formula; space group; system; method; remark; surface energy [J/m²]
InGaO₃; #148; (0001)-oriented surface, 18.8 Å film; DFT-PBEsol; -; 1.18
MgPbO₂; #129; (100)-oriented surface, 9.6 Å film; vdW-DF-cx; doubtful: it includes the strain energy of another functional's geometry; 0.93
tetragonal strontium magnesium tungstate; -; (100)-oriented surface, 8.3 Å film; DFT (LDA); doubtful: it includes the strain energy of another functional's geometry; 1.70
In2AlSb3; I-4m2; (100) surface, 4.5 Å film; DFT-PBEsol; -; 0.43
cubic nickel diphosphide; #205; (001)-oriented surface, 10.8 Å film; WC; doubtful: it includes the strain energy of another functional's geometry; 1.39
tungsten digermanide; #139; (001)-oriented surface, 8.2 Å film; PW91; doubtful: it includes the strain energy of another functional's geometry; 1.34
RhCo; #166; (101̄0)-oriented surface, 3.8 Å film; PET-OMat-S (machine-learned potential); -; 2.26
AlMo; Cmmm; (100) surface, 9.9 Å film; PET-OMAD-S (machine-learned potential); -; 2.39
Rb2SiBrI5; I4mm; (100) surface, 7.9 Å film; DFT (r2SCAN); -; 0.09
Al₃B₂P₂As₃; #160; (112̄0)-oriented surface, 7.5 Å film; DFT-PBEsol; doubtful: it includes the strain energy of another functional's geometry; 0.83
IrNi₂Cu; #47; (110)-oriented surface, 6.3 Å film; PET-OMat-S (machine-learned potential); -; 1.91
CsPbBr3; I4/mcm; (100) surface, 12.2 Å film; DFT-PBEsol; -; 0.14